When the Al₂NiTa (110) surface [P4/mmm, no. 123] (6.0 Å slab) is calculated with LDA (remark: doubtful: it includes the strain energy of another functional's geometry), the E_surf is 2.24 J/m².
When the In₂Se (112̄0) surface [P3̄m1, no. 164] (8.1 Å slab) is calculated with PBEsol, the E_surf is 0.33 J/m².
When the L21 SnPd₂Mn (110) surface (4.5 Å slab) is calculated with PBEsol, the E_surf is 1.24 J/m².
We ran MACE-MPA-0 (machine-learned potential) on the (11-20) surface of KLuO2 [R-3m] (6.7 Å film) and found that its E_surf is 0.99 J/m².
When the AuTi₂ (001) surface [I4/mmm, no. 139] (5.6 Å slab) is calculated with EAM (force field), the E_surf is 1.40 J/m².
We ran LDA on the (100) surface of NbRh [Pmma] (6.8 Å film) (remark: doubtful: it includes the strain energy of another functional's geometry) and found that its E_surf is 2.60 J/m².
We ran HSEsol on the Bi₂Mn₂Ba (101) surface [I4/mmm, no. 139] (12.9 Å slab) (remark: not the ground state; doubtful: it includes the strain energy of another functional's geometry) and found that its E_surf is 1.08 J/m².
We ran PBEsol on the BiIrO₄ (001) surface [P2₁/c, no. 14] (7.3 Å slab) and found that its E_surf is 0.85 J/m².
When the (11-20) surface of ZrNiGe [P63mc] (8.1 Å film) is calculated with LDA (remark: doubtful: it includes the strain energy of another functional's geometry), the E_surf is 2.51 J/m².
When the AgAu₂ (001) surface [I4/mmm, no. 139] (12.3 Å slab) is calculated with r2SCAN, the E_surf is 0.91 J/m².
When the GaRaAs (112̄0) surface [P3m1, no. 156] (13.1 Å slab) is calculated with SG4 (remark: doubtful: it includes the strain energy of another functional's geometry), the E_surf is 0.47 J/m².
We ran N12 on the Na₂CN₂ (010) surface [C2/m, no. 12] (4.9 Å slab) (remark: doubtful: it includes the strain energy of another functional's geometry) and found that its E_surf is 0.26 J/m².
We ran r2SCAN+SOC on the (100) surface of KPdH [Cmcm] (10.9 Å film) (remark: doubtful: it includes the strain energy of another functional's geometry) and found that its E_surf is 0.34 J/m².
We ran r2SCAN on the Bi₂SnIn₂Ca (110) surface [Pmc2₁, no. 26] (8.6 Å slab) (remark: doubtful: the cells may differ in a second way, such as a distortion that only some of them made, so their differences needn't come from the stated change) and found that its E_surf is 0.34 J/m².
We ran PBEsol on the TiZr₂Mg₂ (110) surface [I4/mmm, no. 139] (6.4 Å slab) and found that its E_surf is 1.48 J/m².
When the ordered In₀.₄Ga₀.₆P₀.₂As₀.₈ (010) surface [Imm2, no. 44] (10.2 Å slab) is calculated with PET-OMat-S+D3(BJ) (machine-learned potential), the E_surf is 0.77 J/m².